Calculated properties

Calculations on LaErO$_{3}$ (P3m1) with PBE yield a formation energy of -3.32 eV per atom. With PBE, we obtain for WMoSi4 (C2/m) (remark: doubtful: it includes the strain energy of another functional's geometry) a formation energy of -0.39 eV per atom. With PBE+rVV10L, we obtain for ScSbGe$_{2}$Se$_{5}$ (P3m1) a formation energy of -0.65 eV per atom. With WC, we obtain for TiWNi$_{4}$ (C2/m) (remark: doubtful: it includes the strain energy of another functional's geometry) a formation energy of -0.28 eV per atom. With vdW-DF, we obtain for Sn$_{2}$GeSi$_{3}$N$_{8}$ (Pm) (remark: doubtful: it includes the strain energy of another functional's geometry) a formation energy of -0.28 eV per atom. With PBE, we obtain for ordered Si$_{0.5}$Ge$_{0.5}$ (Amm2) a formation energy of 0.02 eV per atom. Calculations on ZrScAg$_{5}$Hg (Amm2) with PBEsol yield a formation energy of -0.14 eV per atom. Calculations on xenotime YPO4 (I41/amd) with SevenNet-0 (machine-learned potential) yield a formation energy of -3.07 eV per atom.